Computed values

We ran PBE on Cd3S2Te [P3m1] (-2% biaxial strain in the (0001) plane) and found that its cell volume per atom is 29.0 Å^3/atom.

We ran PET-OMat-S (machine-learned potential) on As2O6Pb [#162] and found that its elastic stiffness coefficient c44 is 40.51 GPa, its polycrystalline Poisson's ratio ν (Hill average) is 0.291, its speed of sound (longitudinal, polycrystalline) is 5.462 km/s, its transverse elastic wave velocity in the polycrystal is 2.963 km/s and its Debye temperature from elastic wave velocities is 415.9 K.

When MnCo7 [P4/mmm] (+1.5% uniaxial strain along [100]) is calculated with PBEsol, the cell volume per atom is 10.3 Å^3/atom.

When Ga2InN6Sc3 [#8] is calculated with MACE-MPA-0 (machine-learned potential), the cell volume per atom is 11.1 Å^3/atom.

We ran SCAN on PtSe [P42/mmc] and found that its enthalpy of formation is -0.40 eV/atom.

When AsCdClMn [#187] is calculated with PBE+D3(BJ), the max. atomic spin moment m_s is 4.281 μ_B.

We ran PBEsol on Ba2O6RuZr [#123] (remark: not the ground state) and found that its D_calc is 6.811 g cm⁻³, its average nearest-neighbour interatomic distance is 2.189 Å, its unit cell dimension a is 4.095 Å, its lattice parameter c is 8.184 Å and its mean distance between the barium site and the 12 closest atoms is 2.895 Å.

We ran GFN1-xTB (tight binding) on ordered Ge0.125Si0.875C [#160] (+1.6% equibiaxial strain in (0001)) and found that its directional harmonic mean hole mass ⟨1/m_h*⟩⁻¹ is 0.986 mₑ.

We ran r2SCAN on O8PVY2 [#119] (-3% equibiaxial strain in (001)) and found that its relative change in the (001) interplanar spacing is 1.844 %.

When ordered ZnSe0.75Te0.25 [#8] (ε = +3% along [010], all other strain components zero) is calculated with Stillinger-Weber (force field), the E_strain is 8.631 meV/atom and the uniaxial stress σ (positive in tension) is 3.673 GPa.

When low quartz (silica) (+2.4% equibiaxial strain in (0001)) is calculated with r2SCAN, the E_strain is 3.071 meV/atom and the avg. in-plane stress (+ = tension) is 1.952 GPa.

When double perovskite Cs2AgInF6 [Fm-3m] is calculated with MACE-MPA-0 (machine-learned potential), the G_Hill is 8.85 GPa, the E_Hill is 24.51 GPa, the elastic stiffness coefficient c11 is 43.68 GPa, the elastic stiffness coefficient c12 is 31.19 GPa, the elastic stiffness coefficient c44 is 11.18 GPa and the polycrystalline Poisson's ratio ν (Hill average) is 0.385.

We ran PBE on GeMgO6SiZn [#146] (uniaxial strain ∥ [0001]: +0.5%) and found that its unit cell dimension a is 4.908 Å, its lattice parameter c is 13.96 Å, its D_calc is 4.897 g cm⁻³, its average nearest-neighbour interatomic distance is 1.866 Å, its min. Ge–1NN distance is 1.880 Å and its d_max from Ge to its first coordination shell is 1.972 Å.

When ordered Cd0.75Zn0.25O [#221] is calculated with PBE, the D_calc is 7.479 g cm⁻³, the average nearest-neighbour interatomic distance is 2.348 Å, the unit cell dimension a is 4.697 Å and the mean distance between the cadmium site and the 6 closest atoms is 2.348 Å.

When hexagonal lithium iodate (+1% equibiaxial strain in (0001)) is calculated with HSE06@PBE, the calculated band gap E_g is 5.10 eV. Experimentally, unstrained LiIO3 (P63) has a band gap of 4.0 eV (298 K).

When CoRu [#166] is calculated with vdW-DF (remark: not the ground state), the D(E) averaged from about 0.2 eV below to about 0.2 eV above E_F is 1.379 states/eV per atom, the avg. Fermi velocity v_F is 4.136 10⁵ m/s, the spin polarization near E_F is -5.96 % and the max. atomic spin moment m_s is 0.874 μ_B.